Calculated properties

## Mn$_{4}$Al$_{3}$ in I4/mmm
PET-OMat-S (machine-learned potential) results
stiffness matrix element C44: 163.7 GPa
VRH Poisson's ratio: 0.221
polycrystalline longitudinal elastic wave velocity v$_{l}$: 7.117 km/s
transverse sound velocity v$_{t}$ of the polycrystalline aggregate: 4.261 km/s
θ$_{D}$ from the mean sound velocity: 612.5 K

## Ag3PS4 in I-42m
PET-OMat-S (machine-learned potential) results
stiffness matrix element C44: 18.59 GPa
VRH Poisson's ratio: 0.373
polycrystalline longitudinal elastic wave velocity v$_{l}$: 3.990 km/s
transverse sound velocity v$_{t}$ of the polycrystalline aggregate: 1.795 km/s
θ$_{D}$ from the mean sound velocity: 214.6 K

## Lu2RuIr in Fm-3m, on the lattice of Sc2RuIr
r2SCAN results
stiffness matrix element C44: 100.8 GPa
VRH Poisson's ratio: 0.317
polycrystalline longitudinal elastic wave velocity v$_{l}$: 4.761 km/s
transverse sound velocity v$_{t}$ of the polycrystalline aggregate: 2.466 km/s
θ$_{D}$ from the mean sound velocity: 323.6 K

## Be3HgS4 in P-43m
PBEsol results
stiffness matrix element C44: 48.35 GPa
VRH Poisson's ratio: 0.299
polycrystalline longitudinal elastic wave velocity v$_{l}$: 5.606 km/s
transverse sound velocity v$_{t}$ of the polycrystalline aggregate: 3.002 km/s
θ$_{D}$ from the mean sound velocity: 390.9 K